Calculated properties

When AgAsBr4 (space group R-3m) is calculated with PBE+D3(BJ) (remark: doubtful), the density of states within about 0.2 eV of the Fermi level is 0.579 states/eV per atom. When cubic LiAg2Bi (space group Fm-3m, #225) is calculated with PBE+D3(BJ) (remark: doubtful), the density of states within about 0.2 eV of the Fermi level is 0.171 states/eV per atom. When Ta2NbN3 (space group P-6) is calculated with DFT-r2SCAN (remark: doubtful), the density of states within about 0.2 eV of the Fermi level is 0.096 states/eV per atom. We ran r2SCAN+D3(BJ) on WZrS3Se (space group P3m1) (+1.2% biaxial strain in the (0001) plane) (remark: doubtful) and found that its density of states within about 0.2 eV of the Fermi level is 0.209 states/eV per atom. We ran DFT-PBEsol on cubic MnPtSb (space group F-43m, #216) and found that its density of states within about 0.2 eV of the Fermi level is 0.266 states/eV per atom, its mean Fermi velocity is 7.713 10⁵ m/s, its spin polarisation near the Fermi level is 83.96 %, its shear modulus (Hill average) is 31.62 GPa, its Young's modulus (Hill average) is 87.77 GPa and its elastic constant C11 is 158.1 GPa. We ran rSCAN on orthorhombic Bi4S3Te3 (space group Immm, #71) and found that its density of states within about 0.2 eV of the Fermi level is 0.593 states/eV per atom. We ran DFT-PBEsol on monoclinic Li3Al2Bi2 (space group C2/m, #12) (biaxial ε_∥ = +2%, (010) plane) and found that its density of states within about 0.2 eV of the Fermi level is 0.238 states/eV per atom, its energy relative to the unstrained cell is 4.545 meV/atom and its mean in-plane stress, positive in tension is 1.588 GPa. When hexagonal Pd3Ni3GeSi2 (space group P-6, #174) (biaxial ε_∥ = +0.5%, (0001) plane) is calculated with DFT-PBEsol, the density of states within about 0.2 eV of the Fermi level is 0.269 states/eV per atom. We ran DFT-PBE on CsCl-type MgY and found that its density of states within about 0.2 eV of the Fermi level is 1.234 states/eV per atom and its mean Fermi velocity is 2.944 10⁵ m/s. When LuAgSn (space group P-62m) (on the lattice of ScAgSn) is calculated with DFT-PBEsol, the density of states within about 0.2 eV of the Fermi level is 0.146 states/eV per atom. When Mg2AsTe2 (space group P63/mmc) (at 6 GPa) is calculated with DFT-PBE, the density of states within about 0.2 eV of the Fermi level is 0.604 states/eV per atom. We ran vdW-DF-cx on cubic Rb2AgMnF6 (space group Fm-3m, #225) (uniaxial strain ∥ [111]: -0.8%) and found that its density of states within about 0.2 eV of the Fermi level is 0.218 states/eV per atom, its spin polarisation near the Fermi level is 100 % and its largest spin moment on one atom is 3.663 μB. When tetragonal AuIn4 (space group I4/mmm, #139) is calculated with DFT-r2SCAN, the density of states within about 0.2 eV of the Fermi level is 0.391 states/eV per atom. When cubic GaBi (gallium bismide) (space group F-43m, #216) (in the GaSb lattice) is calculated with PBE+D3(BJ) (remark: doubtful), the density of states within about 0.2 eV of the Fermi level is 0.063 states/eV per atom. We ran DFT-PBE on SbTe4 (space group P4/mcc) (on the lattice of NbTe4) (remark: doubtful) and found that its density of states within about 0.2 eV of the Fermi level is 0.747 states/eV per atom. We ran DFT-r2SCAN on tetragonal LiInO2 (lithium indate) (space group P4/mmm, #123) (P4mm before relaxation) and found that its density of states within about 0.2 eV of the Fermi level is 0.063 states/eV per atom and its energy relative to the P4/mmm structure is 0.19 meV/atom. We ran DFT-r2SCAN on CaPd2Ge2 (space group I4/mmm) (+1.5% biaxial strain in the (001) plane) and found that its density of states within about 0.2 eV of the Fermi level is 0.500 states/eV per atom, its energy relative to the unstrained cell is 1.837 meV/atom and its mean in-plane stress, positive in tension is 1.171 GPa. When HfSnSe2Te2 (space group Pm) (+2.4% biaxial strain in the (100) plane, other dimensions held) is calculated with r2SCAN+D3(BJ) (remark: doubtful), the density of states within about 0.2 eV of the Fermi level is 0.237 states/eV per atom. We ran SCAN on trigonal RhRu2Ag (space group P3m1, #156) and found that its density of states within about 0.2 eV of the Fermi level is 0.996 states/eV per atom and its mean Fermi velocity is 3.788 10⁵ m/s. We ran DFT-PBEsol on trigonal GeSi4C4Sn (space group P3m1, #156) and found that its density of states within about 0.2 eV of the Fermi level is 0.165 states/eV per atom. When orthorhombic ScAlTe2H2 (space group Pmm2, #25) (pressurized to 8 GPa) is calculated with DFT-r2SCAN, the density of states within about 0.2 eV of the Fermi level is 0.148 states/eV per atom. We ran DFT-PBEsol on monoclinic In2CuSn (space group C2/m, #12) and found that its density of states within about 0.2 eV of the Fermi level is 0.389 states/eV per atom and its mean Fermi velocity is 11.11 10⁵ m/s. When orthorhombic TaW (space group Cmmm, #65) is calculated with DFT-PBEsol, the density of states within about 0.2 eV of the Fermi level is 0.707 states/eV per atom and the mean Fermi velocity is 6.726 10⁵ m/s. We ran DFT-PBEsol on C11b tungsten silicide (under uniaxial strain of +2.4% in the [110] direction, other dimensions fixed) and found that its density of states within about 0.2 eV of the Fermi level is 0.086 states/eV per atom, its energy relative to the unstrained cell is 11.20 meV/atom and its uniaxial stress, positive in tension is 10.87 GPa.